First-principles data

Within r²SCAN with spin–orbit coupling, orthorhombic Al4NiY [Cmcm, No. 63] (geometry optimized at the r²SCAN level, axis convention a < c < b) is found to have a ballistic conductance per area (across the (111) plane) of 0.522 ×10¹⁵ S/m².

Within r²SCAN with spin–orbit coupling, tetragonal Ba5Pb3 [I4/mcm, No. 140] (DFT-r2SCAN optimised crystal structure) (remark: the structure isn't fully relaxed) is found to have a ballistic conductance per area (across the (001) plane) of 0.0346 ×10¹⁵ S/m², a ballistic conductance per area (across the (100) plane) of 0.0747 ×10¹⁵ S/m², a ballistic conductance per area (across the (110) plane) of 0.0769 ×10¹⁵ S/m², a ballistic conductance per area (across the (101) plane) of 0.0700 ×10¹⁵ S/m² and a ballistic conductance per area (across the (111) plane) of 0.0741 ×10¹⁵ S/m².

BaSn [Cmcm] (r2SCAN structure, axes c < a < b) was studied in r²SCAN with spin–orbit coupling, where its ballistic conductance per area (across the (001) plane) equals 0.124 ×10¹⁵ S/m², its ballistic conductance per area (across the (100) plane) equals 0.0868 ×10¹⁵ S/m², its ballistic conductance per area (across the (010) plane) equals 0.0420 ×10¹⁵ S/m², its ballistic conductance per area (across the (110) plane) equals 0.0838 ×10¹⁵ S/m², its ballistic conductance per area (across the (101) plane) equals 0.111 ×10¹⁵ S/m² and its ballistic conductance per area (across the (011) plane) equals 0.117 ×10¹⁵ S/m².

Within r²SCAN, orthorhombic NbNiP2 [Pnma, No. 62] (structure optimized with r2SCAN, axes chosen so that c > a > b) is found to have a ballistic conductance per area (across the (111) plane) of 0.299 ×10¹⁵ S/m².

orthorhombic Lu7Te [Cmcm, No. 63] (r2SCAN-optimized geometry with lattice parameters a < b < c) was studied in r²SCAN with spin–orbit coupling (remark: a lower, magnetic state may exist), where its ballistic conductance per area (across the (001) plane) equals 0.132 ×10¹⁵ S/m², its ballistic conductance per area (across the (100) plane) equals 0.440 ×10¹⁵ S/m², its ballistic conductance per area (across the (010) plane) equals 0.150 ×10¹⁵ S/m², its ballistic conductance per area (across the (110) plane) equals 0.425 ×10¹⁵ S/m², its ballistic conductance per area (across the (101) plane) equals 0.432 ×10¹⁵ S/m² and its ballistic conductance per area (across the (011) plane) equals 0.149 ×10¹⁵ S/m².

cubic In2LiRu [Fm-3m, No. 225] was studied in r²SCAN with spin–orbit coupling (remark: not checked against measurements), where its ballistic conductance per area (across the (001) plane) equals 0.754 ×10¹⁵ S/m², its ballistic conductance per area (across the (110) plane) equals 0.746 ×10¹⁵ S/m², its ballistic conductance per area (across the (111) plane) equals 0.735 ×10¹⁵ S/m² and its ballistic conductance per area (mean over all planes) equals 0.747 ×10¹⁵ S/m².

orthorhombic B2Ir2Sr [Fddd, No. 70] (r2SCAN-optimized geometry with lattice parameters a < b < c) was studied in PBEsol, where its ballistic conductance per area (across the (111) plane) equals 0.197 ×10¹⁵ S/m².

orthorhombic Ba3Pb5 [Cmcm, No. 63] (structure optimized with r2SCAN, axes chosen so that c > a > b) was studied in HSE06, where its ballistic conductance per area (across the (001) plane) equals 0.203 ×10¹⁵ S/m², its ballistic conductance per area (across the (100) plane) equals 0.173 ×10¹⁵ S/m², its ballistic conductance per area (across the (010) plane) equals 0.206 ×10¹⁵ S/m², its ballistic conductance per area (across the (110) plane) equals 0.201 ×10¹⁵ S/m², its ballistic conductance per area (across the (101) plane) equals 0.183 ×10¹⁵ S/m² and its ballistic conductance per area (across the (011) plane) equals 0.208 ×10¹⁵ S/m².

Within HSE06, L12 Cu3Pd (remark: not checked against measurements) is found to have a ballistic conductance per area (across the (001) plane) of 0.822 ×10¹⁵ S/m², a ballistic conductance per area (across the (110) plane) of 0.885 ×10¹⁵ S/m², a ballistic conductance per area (across the (111) plane) of 0.882 ×10¹⁵ S/m² and a ballistic conductance per area (mean over all planes) of 0.856 ×10¹⁵ S/m².

Within HSE06, cubic AuIn2 [Fm-3m, No. 225] (DFT-r2SCAN optimised crystal structure) is found to have a ballistic conductance per area (across the (001) plane) of 0.678 ×10¹⁵ S/m², a ballistic conductance per area (across the (110) plane) of 0.675 ×10¹⁵ S/m² and a ballistic conductance per area (across the (111) plane) of 0.700 ×10¹⁵ S/m².

Within r²SCAN, D019 lanthanum trialuminide (DFT-r2SCAN optimised crystal structure) is found to have a ballistic conductance per area (across the (0001) plane) of 0.466 ×10¹⁵ S/m², a ballistic conductance per area (across the (10-10) plane) of 0.224 ×10¹⁵ S/m², a ballistic conductance per area (across the (11-20) plane) of 0.226 ×10¹⁵ S/m² and a ballistic conductance per area (across the (10-11) plane) of 0.395 ×10¹⁵ S/m².

Within PBEsol, B2 InRh (DFT-r2SCAN optimised crystal structure) (remark: the lattice has imaginary phonons at 295 K in one or more functionals) is found to have a ballistic conductance per area (across the (001) plane) of 0.605 ×10¹⁵ S/m², a ballistic conductance per area (across the (110) plane) of 0.559 ×10¹⁵ S/m² and a ballistic conductance per area (across the (111) plane) of 0.576 ×10¹⁵ S/m².